Pm-3m SmRh(110)/I41/amd SrCu2O2(100) stack by r²SCAN+rVV10 -> closest atomic contact across the interface 2.30 Å, interface dipole 0.60 eV
interfacial H interstitial in the C49-TiSi2(131)/Si(111) contact, sheet concentration of 1.3×10¹⁴ atoms/cm² by HSE06 (remark: an idealized interface; the same calculation in r2SCAN failed its lab check) -> energy of an interstitial in bulk Si relative to the main interface site 1.78 eV, interfacial interstitial energy relative to the main interface site 0.00 eV, interstitial impurity energy in bulk C49-TiSi2 relative to the main interface site 1.24 eV
monolayer ZrSe2 on PdTe2 by r²SCAN+rVV10 -> ideal work of separation (unrelaxed) 0.276 J/m², interface distance d 3.331 Å, contact work function 4.792 eV, change in vacuum level upon adsorption of the 2D material 0.416 eV
platinum substitution for molybdenum at the MoSi2(110)/Si(001) interface, sheet concentration of 1.12×10¹⁴ atoms/cm² by r2SCAN (remark: another sort of site lies lower; an idealized interface; this method failed its lab check) -> electron Schottky barrier height 0.58 eV, ΦBp 0.20 eV
amorphous Si0.8In0.2O1.9 on In2AsP by r²SCAN with hybrid band edges (remark: a learned potential made the glass; this method failed its lab check) -> CBO (insulator minus the semiconductor) 2.47 eV, VBO (barrier for holes from the semiconductor into the insulator) 3.878 eV
CdTl/a-ZrO2 by r2SCAN (remark: a learned potential made the glass; this method failed a lab check: effective work function on HfO₂) -> WF_eff 3.960 eV
Pt(001) on top of antifluorite-type Li2O(111) by r²SCAN+rVV10 with HSE06 band edges -> electron barrier height 4.63 eV
two-layer Na2Hf(OH)6 by r²SCAN+rVV10 -> work of separation W_sep 0.449 J/m², interfacial shear stiffness 53.5 GPa/nm, vertical distance between the layers' facing surface atoms 0.483 Å